Simulation summary

crystal & symmetry & functional & formation energy [eV per atom] \\
\hline
Sn$_{2}$TiSe$_{6}$ (tin titanium selenide) & C2/m & r2SCAN+D3(BJ) & -0.67 \\
LiHfRhSi (lithium hafnium rhodium silicide) & F$\bar{4}$3m & r²SCAN & -0.83 \\
HfTaW$_{4}$C$_{4}$ (hafnium tantalum tungsten carbide) & P2/m & SG4 & -0.37 \\
LiGaSe$_{2}$ (lithium gallium selenide) & P$\bar{4}$m2 & vdW-DF-C09 & -0.90 \\